{"formula": "rhombohedral Fe3IrSi4", "sg": "R3", "case": "substitutional germanium impurity at the silicon site (next to 6 Fe, 1 Ir and 6 Si), 1 out of 16", "xc": "DFT-r2SCAN", "lattice constant a [Å]": 6.415, "c-axis lattice parameter [Å]": 7.871, "relative change in volume per atom [%]": 0.856}
{"formula": "trigonal AlMn2O6", "sg": "P-31m", "xc": "DFT-HSE06", "spin polarization P close to the Fermi level [%]": 100, "maximum local spin moment [μ_B]": 2.693}
{"formula": "Mg2ZnZr2", "case": "(001) surface slab, ≈10-Å-thick layer with the outermost Mg substituted by Hg, indices in the ordered crystal's lattice basis", "xc": "optB88-vdW", "average DOS within approximately ±0.2 eV of the Fermi level [states/eV per atom]": 0.717}
{"formula": "tetragonal rubidium copper trifluoride", "sg": "P4/mbm", "case": "neutral fluorine vacancy (6-fold site), periodic cell with 30 atoms", "xc": "HSE12s", "average DOS within approximately ±0.4 eV of the Fermi level [states/eV per atom]": 0.254}
{"formula": "tetragonal AsBaPRu2", "sg": "I4mm", "case": "neutral interstitial phosphorus, periodic cell with 25 atoms", "xc": "DFT-r2SCAN", "average DOS within approximately ±0.4 eV of the Fermi level [states/eV per atom]": 0.332}
{"formula": "La6GeTe5", "sg": "C2/m", "xc": "MACE-MPA-0 (machine-learned potential)", "formation energy per atom [eV per atom]": -1.55}
{"formula": "tetragonal CsMg2NaSb2", "sg": "P4mm", "case": "neutral sodium vacancy, vs. pure elements, 24 atoms/cell", "xc": "r2SCAN+D3(BJ)-ATM", "energy of formation [eV]": 1.56}
{"formula": "monoclinic In2Li2STe3", "sg": "C2", "case": "substitutional antimony impurity at the tellurium site (site 1 of 2), 1 out of 12", "xc": "N12", "net spin magnetisation per cell [μ_B]": 1.001, "maximum local spin moment [μ_B]": 0.246}
{"formula": "rhombohedral lanthanum ferrite", "sg": "R-3c", "case": "(11-20) slab, slab thickness = 10.9 Å", "xc": "DFT-r2SCAN", "remark": "doubtful: it includes the strain energy of another functional's geometry", "specific surface energy [J m⁻²]": 0.92}
{"formula": "orthorhombic BaPd2Sr2", "sg": "Cmc2_1", "case": "(110) slab, slab thickness = 13.2 Å", "xc": "DFT-HSE06", "workfunction [eV]": 2.52}
{"formula": "tetragonal In2Pd9Y", "sg": "P4/mmm", "case": "substitutional nickel impurity at the palladium site (site 4 of 4), 1 out of 18", "xc": "DFT-PBEsol", "average DOS within approximately ±0.4 eV of the Fermi level [states/eV per atom]": 0.763, "spin polarization P close to the Fermi level [%]": -6.67, "net spin magnetisation per cell [μ_B]": 0.595, "maximum local spin moment [μ_B]": 0.314}
{"formula": "AgSnBi", "sg": "I4mm", "case": "(110) surface, 11.9 Å film", "xc": "DFT-HSE06", "average DOS within approximately ±0.2 eV of the Fermi level [states/eV per atom]": 0.325}